DFT results

Compound; Symmetry; measured; Method; Result
BaPbTeO6; P312; -; r²SCAN+rVV10; "mass density 6.39 g/cm³; E_hull (compound itself excluded from the hull) -20 meV per atom; cohesion energy 4.47 eV atom⁻¹"
GaAlO3; Pna2_1, no. 33; -; DFT-r2SCAN; "mass density 5.04 g/cm³; E_hull (compound itself excluded from the hull) 20 meV per atom; cohesion energy 5.67 eV atom⁻¹"
ThIrIn; P-62m, no. 189; -; DFT-r2SCAN; "mass density 13.14 g/cm³; E_hull (compound itself excluded from the hull) -70 meV per atom; cohesion energy 6.03 eV atom⁻¹; DOS at the Fermi level 0.60 per eV per atom"
V2Cu8Sb2H; P4/mmm, no. 123; -; DFT-r2SCAN; "mass density 8.65 g/cm³; cohesion energy 3.67 eV atom⁻¹; DOS at the Fermi level 0.257 per eV per atom"
Ni5Cu2; Immm, no. 71; -; DFT-r2SCAN; "mass density 9.28 g/cm³; E_hull (compound itself excluded from the hull) 50 meV per atom; cohesion energy 4.39 eV atom⁻¹; DOS at the Fermi level 1.09 per eV per atom"
K2B4N4S; P6_3/mmc, no. 194; -; DFT-r2SCAN; "mass density 1.85 g/cm³; cohesion energy 5.72 eV atom⁻¹"
Th2Ga3; Cmcm, no. 63; -; DFT-PBE; "mass density 9.37 g/cm³; E_hull (compound itself excluded from the hull) 2 meV per atom; cohesion energy 4.68 eV atom⁻¹; DOS at the Fermi level 0.57 per eV per atom"
DyVO4; I41/amd; -; DFT-r2SCAN; "mass density 5.80 g/cm³; E_hull (compound itself excluded from the hull) -203 meV per atom"
CaFe2Si2; I4/mmm, no. 139; -; DFT-r2SCAN; "mass density 4.37 g/cm³; E_hull (compound itself excluded from the hull) 27 meV per atom; cohesion energy 4.50 eV atom⁻¹; DOS at the Fermi level 0.37 per eV per atom"
CeHfN2; R-3m; -; DFT-r2SCAN; "mass density 10.68 g/cm³; E_hull (compound itself excluded from the hull) -62 meV per atom; cohesion energy 6.85 eV atom⁻¹; DOS at the Fermi level 0.47 per eV per atom"
SmPt2B2C; I4/mmm; -; DFT-r2SCAN; "mass density 12.18 g/cm³; E_hull (compound itself excluded from the hull) 26 meV per atom; DOS at the Fermi level 0.36 per eV per atom"
RaPdP; P2_1/c, no. 14; -; DFT-PBEsol; mass density 7.87 g/cm³
Zr2Te2BrCl; Pmn2_1, no. 31; -; r²SCAN+rVV10; "mass density 5.58 g/cm³; E_hull (compound itself excluded from the hull) 51 meV per atom; cohesion energy 4.67 eV atom⁻¹; DOS at the Fermi level 0.47 per eV per atom"
half-Heusler LuPdSb; -; -; r²SCAN+rVV10; "mass density 9.95 g/cm³; E_hull (compound itself excluded from the hull) -157 meV per atom; cohesion energy 5.11 eV atom⁻¹"
ThTa2O4N2; C2/m, no. 12; -; vdW-DF3-opt2; "mass density 9.21 g/cm³; E_hull (compound itself excluded from the hull) 53 meV per atom"
CuNbF6; P312; -; DFT-r2SCAN; "mass density 4.22 g/cm³; E_hull (compound itself excluded from the hull) 31 meV per atom; cohesion energy 4.77 eV atom⁻¹"
LuYIr2; Fm-3m, no. 225; -; DFT-r2SCAN; "mass density 13.98 g/cm³; E_hull (compound itself excluded from the hull) 11 meV per atom; cohesion energy 6.60 eV atom⁻¹; DOS at the Fermi level 0.34 per eV per atom"
Ba3BiAlO3; P2_1/m, no. 11; -; r²SCAN+rVV10; "mass density 5.66 g/cm³; E_hull (compound itself excluded from the hull) 22 meV per atom; cohesion energy 5.26 eV atom⁻¹"
Hf8Hg5C7; R-3m, no. 166; -; r²SCAN+rVV10; "mass density 13.56 g/cm³; E_hull (compound itself excluded from the hull) 7 meV per atom; cohesion energy 6.38 eV atom⁻¹; DOS at the Fermi level 0.38 per eV per atom"
RaScPb; I4/mmm; -; r²SCAN+rVV10; "mass density 7.26 g/cm³; E_hull (compound itself excluded from the hull) 70 meV per atom; cohesion energy 3.50 eV atom⁻¹"
Mo5B2As; I4/mcm; -; r²SCAN+rVV10; "mass density 9.39 g/cm³; E_hull (compound itself excluded from the hull) 47 meV per atom; cohesion energy 6.02 eV atom⁻¹; DOS at the Fermi level 0.64 per eV per atom"
TbNiGe3; Cmmm, no. 65; -; DFT-r2SCAN; "mass density 8.08 g/cm³; E_hull (compound itself excluded from the hull) -11 meV per atom; DOS at the Fermi level 0.25 per eV per atom"
potassium trichloride; Pnma, no. 62; -; r²SCAN+rVV10; "mass density 2.29 g/cm³; E_hull (compound itself excluded from the hull) -34 meV per atom; cohesion energy 2.50 eV atom⁻¹"
AcPtIn; P-62m, no. 189; -; DFT-r2SCAN; "mass density 11.54 g/cm³; E_hull (compound itself excluded from the hull) -33 meV per atom; cohesion energy 4.91 eV atom⁻¹; DOS at the Fermi level 0.78 per eV per atom"
NaTmS2; R-3m, no. 166; -; DFT-r2SCAN; "mass density 4.86 g/cm³; E_hull (compound itself excluded from the hull) -175 meV per atom"
Gd5Ru2P5; I4/mmm, no. 139; -; DFT-r2SCAN; "mass density 7.35 g/cm³; E_hull (compound itself excluded from the hull) 57 meV per atom; cohesion energy 5.57 eV atom⁻¹; DOS at the Fermi level 0.35 per eV per atom"
ThGa; I4_1/amd, no. 141; -; DFT-PBE; "mass density 9.72 g/cm³; cohesion energy 4.97 eV atom⁻¹; DOS at the Fermi level 1.10 per eV per atom"
CoSn2TaS8; P1, no. 1; -; r²SCAN+rVV10; "mass density 4.81 g/cm³; E_hull (compound itself excluded from the hull) 64 meV per atom; cohesion energy 4.37 eV atom⁻¹"
ZrGeTe; I4/mmm; ZrGeTe (tetragonal, P4/nmm): density = 7.51 g/cm³ (directly measured, not X-ray); DFT-r2SCAN; "mass density 5.99 g/cm³; E_hull (compound itself excluded from the hull) 15 meV per atom; cohesion energy 4.82 eV atom⁻¹; DOS at the Fermi level 0.23 per eV per atom"
Fe3AlC; R-3m, no. 166; -; DFT-r2SCAN; "mass density 6.18 g/cm³; E_hull (compound itself excluded from the hull) 114 meV per atom; cohesion energy 5.07 eV atom⁻¹; DOS at the Fermi level 0.64 per eV per atom"
thallium gallium telluride; I4/mcm, no. 140; -; r²SCAN+rVV10; "mass density 7.18 g/cm³; cohesion energy 3.04 eV atom⁻¹"
zirconium germanate; I4_1/a, no. 88; -; DFT-r2SCAN; "mass density 6.02 g/cm³; E_hull (compound itself excluded from the hull) -15 meV per atom; cohesion energy 6.29 eV atom⁻¹"